PBEsol + Kubo-Greenwood gives Co35W65 with an amorphous structure (melt-quenched, begun with parallel moments, atoms at rest) (remark: this method missed its lab check on glasses; not fully relaxed; a learned potential made the glass) a residual resistivity of one spin channel alone (spin parallel to the starting moments) of 240 μΩ cm and a residual resistivity of one spin channel alone (spin antiparallel to the starting moments) of 240 μΩ cm.

r2SCAN + Kubo-Greenwood on PBEsol geometries predicts that ruthenium atoms randomly occupying aluminum lattice sites in tetragonal Al3Ru2 in I4/mmm (6.0 per 100 lattice sites, or 10% of the Al sites, begun with parallel moments, atoms at rest, averaged over directions) (remark: this functional tends to overestimate metals' moments) has a residual resistivity of one spin channel alone (spin parallel to the starting moments) of 400 μΩ cm and a residual resistivity of one spin channel alone (spin antiparallel to the starting moments) of 390 μΩ cm.

PBEsol + Kubo-Greenwood gives nickel atoms randomly occupying silicon lattice sites in orthorhombic dinickel silicide (Ni2Si) in Pnma (12.0 per 100 lattice sites, or 36% of the Si sites, begun with parallel moments, atoms at rest, averaged over directions) (remark: a cell changed shape, which a film might not allow) a residual resistivity of one spin channel alone (spin parallel to the starting moments) of 120 μΩ cm and a residual resistivity of one spin channel alone (spin antiparallel to the starting moments) of 120 μΩ cm.

LDA + Kubo-Greenwood on PBEsol geometries predicts that amorphous Ni36Al24O40 (melt-quenched, begun with parallel moments, atoms at rest) (remark: the same calculation in PBEsol missed its lab check on glasses; the cells have too few levels near the Fermi level for a sure extrapolation; the true value may be far higher, owing to localization; its elements have begun to separate, so it may depend on the cell's size; one sample has a void; a learned potential made the glass) has a residual resistivity of one spin channel alone (spin parallel to the starting moments) of 2700 μΩ cm and a residual resistivity of one spin channel alone (spin antiparallel to the starting moments) of 880 μΩ cm.